DFT results

| crystal | space group | theory | remark | magnetization M [Bohr magnetons per atom] |
|---|---|---|---|---|
| Sc3TaN4 | Cmmm | r2SCAN+rVV10 | - | 0.00 |
| strontium lanthanum gallate | P212121 | DFT-r2SCAN | - | 0.00 |
| tristrontium tellurate | P21/c | r2SCAN+rVV10 | - | 0.00 |
| Li16NiFe8B7O32 | C2 | DFT-HSE06 | the magnetic order is undecided | 0.05 |
| MnAu3In20Se32 | Fmm2 | r2SCAN+rVV10 | the magnetic order is undecided | 0.09 |
| Y4Pd12P | Im-3m | DFT-r2SCAN | - | 0.00 |
| MgZn3Te4 | I-42m | HSE06+D3 | - | 0.00 |
| Sr2ScWO6 | R-3 | r2SCAN+U | - | 0.00 |
| InAsSe | Pnma | r2SCANh | - | 0.00 |
| Mg2Al2Po5 | C2 | DFT-r2SCAN | - | 0.00 |
| SmGa2 | P6/mmm | DFT-PBEsol | 4f moments left out | 0.00 |
| Cu2CdGeSe3S | Cm | r2SCAN+rVV10 | - | 0.00 |